{"compound": "WVC2", "space_group": "Pmm2", "system": "-2.25% biaxial strain in the (100) plane", "method": "revPBE", "volume [Å³ per atom]": 9.7}
{"compound": "SnGeS2", "space_group": "Pmn2_1", "method": "GW (G₀W₀@PBE)", "calculated bandgap [eV]": 1.03}
{"compound": "InGaS2", "space_group": "P-6m2", "system": "at 1 gigapascals", "method": "PBEsol+D3", "volume [Å³ per atom]": 22.5}
{"compound": "HfZr2NbO8", "space_group": "Pmm2", "system": "-3% uniaxial strain along [100]", "method": "GGA-PBE", "energy difference ΔE with respect to the unstrained lattice [meV per atom]": 7.595, "stress along the uniaxial loading direction (positive for tension) [GPa]": -7.379}
{"compound": "antifluorite K2Se", "space_group": "Fm-3m", "system": "-1.5% (001) biaxial strain", "method": "DFT-LDA", "electron band mass [m0]": 0.30}
{"compound": "Y3Fe5GeO14", "space_group": "P3", "method": "r2SCAN meta-GGA", "magnetization M [μB/atom]": 0.22}
{"compound": "Si6C5Ge", "space_group": "P3m1", "method": "rev-vdW-DF2", "lattice constant a [Å]": 3.063, "cell length c [Å]": 18.43, "D_calc [g cm⁻³]": 3.339, "average nearest-neighbor distance ⟨dNN⟩ [Å]": 1.935}
{"compound": "GdNi4Ga4Al4", "space_group": "I4/mmm", "method": "PBE+U", "volume [Å³ per atom]": 14.6}